At the r2SCAN meta-GGA level, RuSn [P213, cubic] shows a lattice thermal conductivity along the most conductive direction at 300 K (BTE, r2SCAN) of 5.02 W/mK and an increase in κL from natural abundance to isotopically pure at 300 K in r2SCAN of 2.8 %.
At the r2SCAN meta-GGA level, ScAl2B6 [P6/mmm, hexagonal] shows a width of the photon-energy range with indefinite permittivity of 0.29 eV, a chroma in the L*a*b* color space of 9, a CIE L* of 74, an a* (redness/greenness) of 0.00, a b* component in CIE L*a*b* color space of 9 and a smallest principal plasma frequency ħω_p of 4.06 eV.
At the r2SCAN+rVV10 level, the (31-1) surface of α-CF4 [C2/c, monoclinic] shows a surface formation energy of 0.10 J/m^2.
According to Boltzmann equation in r2SCAN, NaGaSi2O6 [C2/c] has a Wigner coherence term as a fraction of the total lattice thermal conductivity at 300 K (r2SCAN, Boltzmann transport) of 7.46 %, a max-to-min anisotropy ratio of the phonon thermal conductivity at 300 K from r²SCAN BTE calculations of 1.66, a κ_lat along the lowest-conductivity axis (T = 300 K, BTE, r²SCAN) of 5.59 W/mK, an average relative linewidth ⟨Γ/ω⟩ at 300 K from the r2SCAN phonon Boltzmann equation of 1.68 % and an isotropic average of the lattice thermal conductivity at 300 K at the r2SCAN level of 6.94 W/mK.